DFT results

r²SCAN+rVV10 predicts that Sr3MoTe5 [P-1, #2] has a formation energy from the elements of -1.41 eV atom⁻¹.
DFT (r2SCAN) gives SrTa2H7 [I41md, #109] a formation energy from the elements of -0.32 eV atom⁻¹.
DFT (r2SCAN) gives Co2AlGe [P-6m2] a formation energy from the elements of -0.08 eV atom⁻¹.
DFT (r2SCAN) gives Ca2Gd2O5 [Cmcm, #63] a formation energy from the elements of -3.43 eV atom⁻¹.
DFT (r2SCAN) predicts that AlGe4 [Cmmm] has a formation energy from the elements of 0.04 eV atom⁻¹.
DFT (r2SCAN) gives ErFeZn2 [Cmm2, #35] a formation energy from the elements of -0.28 eV atom⁻¹.
DFT (r2SCAN) predicts that Sc3O5 [P-6m2, #187] has a formation energy from the elements of -3.32 eV atom⁻¹.
DFT (r2SCAN) gives NbIn5Al [Cmcm, #63] a formation energy from the elements of -0.06 eV atom⁻¹.